Task: estimate the HSE06 result for Sc$_{3}$PtGa$_{5}$ (space group P$\bar{6}$2m).
Answer: enthalpy of formation -0.91 eV atom⁻¹

Q: What does WC give for Mg$_{2}$ScPd$_{2}$ (space group C2/m)?
A: The enthalpy of formation is -0.63 eV atom⁻¹.

Q: What does PET-MAD-S 1.6 (machine-learned potential) give for Ga5PAs4 (space group Imm2)?
A: The enthalpy of formation is -0.46 eV atom⁻¹.

Q: What does MACE-MPA-0 (machine-learned potential) give for MgZn$_{4}$Se$_{5}$ (space group I$\bar{4}$)?
A: The enthalpy of formation is -0.83 eV atom⁻¹.

Q: What does LDA give for Pb$_{3}$ZnSTeSe$_{2}$ (space group Amm2) (remark: doubtful: it relaxed to a cell whose proportions differ from the given one's by over 8%)?
A: The enthalpy of formation is -0.41 eV atom⁻¹.

Task: estimate the r²SCAN result for Ti$_{2}$NbGe$_{6}$ (space group C222).
Answer: enthalpy of formation -0.38 eV atom⁻¹

Q: What does vdW-DF3-opt1 give for Sr2Pb4Sb3As (space group Cm) (remark: doubtful: it includes the strain energy of another functional's geometry)?
A: The enthalpy of formation is -0.48 eV atom⁻¹.

Task: estimate the MACE-MPA-0 (machine-learned potential) result for Na$_{2}$MgC$_{2}$O$_{6}$ (space group R$\bar{3}$m).
Answer: enthalpy of formation -2.03 eV atom⁻¹

Q: What does AM05 give for Sr$_{4}$MgTe$_{5}$ (space group I4/mmm) (remark: doubtful: it includes the strain energy of another functional's geometry)?
A: The enthalpy of formation is -1.47 eV atom⁻¹.

Q: What does PET-OMAD-S (machine-learned potential) give for Cd$_{4}$SSe$_{2}$Te (space group R3m)?
A: The enthalpy of formation is -0.42 eV atom⁻¹.

Task: estimate the MACE-MPA-0 (machine-learned potential) result for YbPdCu$_{4}$ (space group F$\bar{4}$3m).
Answer: enthalpy of formation -0.35 eV atom⁻¹

Task: estimate the LDA result for CaMgTl$_{2}$I$_{6}$ (space group Pm).
Answer: enthalpy of formation -1.33 eV atom⁻¹

Task: estimate the HSE06 result for MgHf2Zn (space group P4mm).
Answer: enthalpy of formation -0.09 eV atom⁻¹

Task: estimate the r²SCAN result for GaAl$_{2}$P$_{2}$N (space group Imm2).
Answer: enthalpy of formation -0.61 eV atom⁻¹

Q: What does HSE06 give for Mg6Ga3Si2Ge (space group C2)?
A: The enthalpy of formation is -0.13 eV atom⁻¹.

Task: estimate the PBEsol result for AgHgPO$_{4}$ (space group Pc).
Answer: enthalpy of formation -1.25 eV atom⁻¹

Task: estimate the HSE06 result for CoNi$_{3}$ (space group I4/mmm) (remark: doubtful: it relaxed to a cell whose proportions differ from the given one's by over 8%).
Answer: enthalpy of formation -0.11 eV atom⁻¹

Q: What does optB88-vdW give for Ag$_{2}$CdGeS$_{2}$Te$_{2}$ (space group Fmm2) (remark: doubtful: it includes the strain energy of another functional's geometry)?
A: The enthalpy of formation is -0.24 eV atom⁻¹.

Task: estimate the PET-MAD-S 1.6 (machine-learned potential) result for Au2MgSiS4 (space group Pmn21).
Answer: enthalpy of formation -0.66 eV atom⁻¹

Task: estimate the TM result for HfIr$_{2}$Cu (space group I4/mmm) (remark: doubtful: it includes the strain energy of another functional's geometry).
Answer: enthalpy of formation -0.47 eV atom⁻¹

Q: What does PBEsol give for SrMgSF$_{2}$ (space group P4mm)?
A: The enthalpy of formation is -2.94 eV atom⁻¹.

Q: What does r2SCAN+D3(BJ) give for ZrSn$_{2}$Se$_{6}$ (space group C2/m)?
A: The enthalpy of formation is -0.78 eV atom⁻¹.

Q: What does PET-OMAD-S (machine-learned potential) give for InGaBAlSb$_{4}$ (space group Pm)?
A: The enthalpy of formation is 0.14 eV atom⁻¹.

Task: estimate the HSE06 result for LiAgAl$_{2}$Te$_{4}$ (space group I$\bar{4}$2m).
Answer: enthalpy of formation -0.66 eV atom⁻¹